Simulation summary

Pt(MeCp)Me3 adsorbed on bare wurtzite ZnO(10-10), molecular adsorption, coverage 0.75 nm⁻²; r²SCAN+rVV10 (remark: partly dissociated, with a bond stretched by over 18%); substrate deformation energy E$_{def}$,sub 0.44 eV; adsorbate preparation energy 1.75 eV; interaction energy of the strained adsorbate and surface in the distortion/interaction analysis -3.62 eV; adsorption energy contribution from nonlocal vdW correlation -0.75 eV
the reaction Ru(acac)3* → Ru(CH3C(O)CHC(CH2)O)(acac)2* + H* on Ru(0001) precovered with 23.9 B per nm², 1.59 nm² cell, acac: acetylacetonate; harmonic transition-state theory on RPBE//rev-vdW-DF2 (remark: the surface itself rearranges; the layer rearranges into a lower form than its reference; the search may have missed a lower arrangement of the layer; may be too fast, as any rise to the separated fragments isn't counted); log₁₀ of the surface reaction probability per collision from the gas phase at 300 °C -26.8
Si3H8 adsorbed on Si-terminated tetragonal WSi2(112) precovered with 4.8 CH3 per nm², 1.24 nm² cell; r²SCAN+rVV10//rev-vdW-DF2 (remark: the same calculation in rev-vdW-DF2 missed its lab check on clean surfaces); energy of adsorption (negative = exothermic) -0.39 eV; ΔΔE_ads vs. clean surface (positive = weaker binding) 0.14 eV
(111) surface of germanium with every outermost atom terminated by a single hydrogen atom, etch step (*Ge)GeHCl2 + HCl(g) → *GeH + GeHCl3(g) (HCl breaking the last Ge-Ge back bond), computational cell spanning 1.25 nm² in the surface plane; HSE06-D3(BJ)//r²SCAN+rVV10 (remark: its k-points omit Γ, so the gap may be too wide); lowest unoccupied energy level of the slab relative to vacuum after the reaction step and removal of any gaseous product -3.05 eV
ZrN (Fm$\bar{3}$m), strained along the (111) plane normal, no lateral cell relaxation; r2SCAN (remark: past the first instability in r2SCAN); true axial stress σ$_t$ under 18% tensile strain 55.7 GPa; true axial stress σ$_t$ under 21% tensile strain 61.7 GPa; true axial stress σ$_t$ under 24% tensile strain 66.9 GPa; true axial stress σ$_t$ under 27% tensile strain 71.6 GPa; true axial stress σ$_t$ under 30% tensile strain 75.6 GPa; true axial stress σ$_t$ under 33% tensile strain 78.9 GPa
m-ZrO$_2$, Ti atom occupying a Zr lattice site paired with a N atom occupying an O lattice site, charge +2, spin 1/2, on the O site with 3 Zr at a mean 2.09 Å, about C1 symmetry, nucleus: Ti with 6 O at 1.92 to 2.28 Å and 1 N at 2.02 Å, part of the defect, 2.02 Å from the atom with the most spin; DD-PBE0 on HSE06 geometries (remark: transition-metal guests' couplings missed their lab check; much of the isotropic part may be the PAW potential's error; the orbital term is left out, and may be large); ⁴⁷Ti isotropic hyperfine coupling constant 1.13 MHz
O vacancy near an interface of the Al-doped HfO$_2$/SiO$_2$ bilayer on Si(001), 0.8 Å into the amorphous SiO2 from interface 2, the first interface of SiO2 with HfO2, total charge 0, reaction: Si-Si + HF → Si-F + H-Si; HISS + transition-state theory with a kT/h prefactor (remark: one path at one site in one model; may include a change elsewhere in the stack; not checked against measurements); log₁₀ of the forward reaction rate (s⁻¹) including zero-point energy at 125 °C 1.5; log₁₀ of the forward reaction rate (s⁻¹) including zero-point energy at 400 °C 6.4; log10(k$_{rev}$/s⁻¹) with zero-point energy correction at 125 °C -18.8; log10(k$_{rev}$/s⁻¹) with zero-point energy correction at 400 °C -5.6
β-Ga$_2$O$_3$, Ti atom occupying a Ga lattice site paired with a Be atom occupying a Ga lattice site, lowest formation energy configuration for each q; r2SCAN (remark: its two charges lie on unlike sites or axes; one charge would lose its carrier to a band; not checked against measurements); donor level (+/0) above E$_v$ -0.13 eV; ∂(ε(+1/0) − E$_{VBM}$)/∂P -3 meV/GPa; pressure coefficient of the energy separation from the (+1/0) level up to the CBM 48 meV/GPa
LaAlO$_3$ (amorphous), reaction Al-O + H2 → Al-H + H-O of one molecule with one Al-O bond, pristine network, typical Al–O bond of 1.78 Å (attacked Al: 4 O, leaving O: 2 Al, 1 La at 114° and 122° to the bond); r²SCAN+rVV10 (remark: a learned potential made the glass); net charge on the attacked Al by Bader partitioning 2.48 e; leaving O Bader charge -1.63 e
amorphous indium zinc oxide with an atomic In:Zn ratio of 1:5, O atom (neighbours Zn at 1.95 Å (which has 4 O), Zn at 1.98 Å (4 O), In at 2.13 Å (5 O), In at 2.28 Å (5 O); 2.48 Å from the defect) at an O vacancy (charge 0; the missing O was bonded to 2 In and 2 Zn; nearest metals Zn at 1.7 Å, In at 1.9 Å, In at 2.3 Å, Zn at 2.3 Å and Zn at 2.9 Å); LAK on r²SCAN geometries (remark: such values missed their lab check; a learned potential made the glass; it may ionize in a larger cell); ¹⁷O quadrupolar coupling constant C_Q -1.69 MHz; EFG tensor asymmetry 0.09
β-Si$_3$N$_4$, C atom occupying a N lattice site paired with a B atom occupying a Si lattice site, at the N site with 3 Si neighbors (average distance 1.73 Å), spin moment 1 μB in the +1 charge state and 0 μB in the 0 charge state; HISS (remark: such values missed their lab check); photon energy of vertical emission on electron capture at charge +1, if radiative 3.22 eV; vertical photoionisation energy for hole release from charge state +1 3.40 eV
ordered Mg$_{0.5}$Zn$_{0.5}$Se (P$\bar{4}$m2), W atom occupying a Zn lattice site, atomically ordered alloy; r²SCAN+rVV10 (remark: this charge state isn't settled); closest tungsten–selenium distance, charge state +1 2.51 Å; displacement of W from the lattice site in charge state +1 0.09 Å
hydroxylated monoclinic HfO2(-111), with 2.3 terminal OH and 2.3 bridging OH per nm², after adding 6.1 HF per nm², one impact of a neutral 25 eV Ar atom, perpendicular incidence, aimed 0.1 Å off the highest Hf atom, path 1.56 Å from H (0.9 Å above the top) and 1.62 Å from H (0.8 Å above the top), substrate at 0 K, depths from the host's highest atom, positive downward, negative above; r²SCAN molecular dynamics (remark: the total energy wasn't well conserved; one trajectory, not a mean); ΔE$_{pot}$(t = 1.2 fs) -0.02 eV; ΔE$_{pot}$(t = 7.1 fs) 0.12 eV; ΔE$_{pot}$(t = 13 fs) 1.08 eV; ΔE$_{pot}$(t = 19 fs) 5.60 eV; ΔE$_{pot}$(t = 22.9 fs) 9.25 eV; ΔE$_{pot}$(t = 28.7 fs) 13.01 eV
Pd on one N site 4.3 Å below the TiN(100) surface; rev-vdW-DF2; z(Pd) − z(top atoms of clean surface) -4.18 Å; Pd displacement from the ideal lattice site 0.12 Å; distance between Pd and the closest Ti atom 2.33 Å; net charge on palladium (Bader partitioning) -1.02 e; maximum relaxation distance of any host atom 0.40 Å
TiO$_2$ (amorphous), reaction Ti-O + H2S → Ti-SH + H-O of one molecule with one Ti-O bond, a single typical 2.17 Å bond between the attacked Ti (bound to 6 O) and the leaving O (bound to 3 Ti, angles to the bond 102° and 112°); rev-vdW-DF2 on r²SCAN+rVV10 geometries (remark: not checked against measurements; a learned potential made the glass; other bonds change too; the search is unsure in glasses with a metal; includes a lasting rearrangement of the glass); energy of the unreacted molecule adjacent to the bond vs. the isolated molecule and guest-free glass 3.73 eV
rhombohedral BaTiO$_3$, Ru atom occupying a Ba lattice site; DD-RSH-CAM (remark: not converged with the cell's size; less sure for a partly filled d or f shell); acceptor level (0/-) above E$_v$ 3.91 eV; acceptor level (0/-) below E$_c$ 1.28 eV